Calculated properties

## MoPAs (110) surface (space group C2/m, no. 12), 5.9 Å film
HSE12 results
computed band gap: 0.00 eV

## LaScNiP2 (space group P63mc)
DFT (PBEsol) results
remark: without LO-TO splitting
highest zone-center phonon: 317 cm-1

## Sc2Pd2Ge (space group C2/c), (110) surface, 9.5 Å film
DFT (r2SCAN) results
work function: 3.04 eV

## TiSn<sub>2</sub>O<sub>4</sub> (space group P4<sub>2</sub>/mbc, no. 135), As<sub>O</sub> (next to 1 Sn and 2 Ti), 1 in 16
PBEsol+DMFT results
largest lasting moment of a d shell in the paramagnet: 0.000 μB
largest instantaneous moment of a d shell: 1.214 μB

## Sc<sub>5</sub>GeTe<sub>4</sub> (100) surface (space group I4/m, no. 87), 13.7 Å film
hybrid DFT (HSE06) results
computed band gap: 0.00 eV

## ZnPdLaGe<sub>2</sub> (space group I-4m2, no. 119)
DFT (r2SCAN) results
lattice constant a: 4.266 Å
lattice constant c: 10.63 Å
density: 7.829 g/cm³
mean distance to the nearest neighbour: 2.683 Å
shortest distance between two atoms: 2.522 Å

## NiIr<sub>2</sub>La<sub>2</sub> (space group C2/m, no. 12), Pt<sub>Ir</sub>, 1 in 12
BEEF-vdW results
remark: doubtful: it includes the strain energy of another functional's geometry
substitution energy: -0.69 eV

## Zn<sub>4</sub>IrY<sub>5</sub> (110) surface (space group P4/mmm, no. 123), 7.4 Å film
DFT (r2SCAN) results
work function: 3.59 eV

## NbSe<sub>2</sub>I<sub>2</sub> (space group C2/m, no. 12), two-dimensional (2D) nanosheet, 1 layer
TASK results
ionization potential: 5.36 eV

## PtIr<sub>2</sub> (space group I4/mmm, no. 139), Ni<sub>Pt</sub>, 1 in 9
DFT (r2SCAN) results
density of states within about 0.4 eV of the Fermi level: 1.116 states/eV per atom
spin polarisation near the Fermi level: 0.64 %
largest spin moment on one atom: 0.964 μB

## AgNiPt<sub>4</sub> (101) surface (space group P4/mmm, no. 123), 8.0 Å film
hybrid DFT (HSE06) results
magnetic moment: 0.39 μB/atom

## Zr<sub>3</sub>HfN<sub>4</sub> (space group P4/mmm, no. 123)
hybrid DFT (HSE06) results
remark: doubtful: it includes the strain energy of another functional's geometry
formation energy: -1.83 eV/atom

## Au<sub>2</sub>BaGeS<sub>2</sub>Se<sub>2</sub> (space group P2<sub>1</sub>2<sub>1</sub>2, no. 18)
DFT (r2SCAN) results
volume: 26.9 Å³/atom

## Cu<sub>7</sub>Ni<sub>5</sub> (space group Pmm2, no. 25), neutral Vac<sub>Ni</sub> (site 2 of 5), 48-atom cell
DFT (r2SCAN) results
mean outward shift of the defect site's first shell of neighbours: -0.021 Å
largest shift of a host atom: 0.065 Å

## Al<sub>7</sub>Ag<sub>2</sub>La<sub>2</sub>Sr (space group C2/m, no. 12), Pb<sub>Ag</sub>, 1 in 6
SG4 results
density of states within about 0.4 eV of the Fermi level: 0.395 states/eV per atom

## NiV<sub>2</sub>TiSi<sub>2</sub> (space group R-3m, no. 166)
r2SCAN+rVV10 results
density of states within about 0.2 eV of the Fermi level: 0.798 states/eV per atom

## TaTi2SiC4 (space group P3m1)
MACE-MPA-0 (machine-learned potential) results
bulk modulus: 165 GPa

## Tl2O2ClBr (space group Pmm2), sheet, 3 layers
HSE06+D3 results
remark: doubtful
electron affinity: 6.86 eV

## Zn<sub>3</sub>BeSe<sub>4</sub> (11-20) surface (space group R3m, no. 160), 7.8 Å film
hybrid DFT (HSE06) results
ionization potential: 6.41 eV

## Bi<sub>3</sub>Mg<sub>3</sub>Ca (space group R-3, no. 148), neutral Ca<sub>Mg</sub>, 28-atom cell
DFT (PBEsol) results
mean outward shift of the defect site's first shell of neighbours: 0.101 Å
largest shift of a host atom: 0.256 Å

## CdHgSeTe (space group Cm)
PET-OMAD-S (machine-learned potential) results
formation energy: -0.30 eV/atom

## YPSe<sub>4</sub> (space group P-1, no. 2), two-dimensional (2D) nanosheet, 1 layer
HSE06+D3(BJ) results
electron effective mass: 0.82 m_e

## Ni<sub>2</sub>PtSi<sub>4</sub> (11-20) surface (space group R-3m, no. 166), 7.3 Å film
DFT (PBEsol) results
work function: 5.03 eV

## Zn<sub>5</sub>S<sub>2</sub>SeTe<sub>2</sub> (space group R3m, no. 160)
DFT (PBEsol) results
lowest optical phonon at the zone centre (negative if imaginary): 32.91 cm⁻¹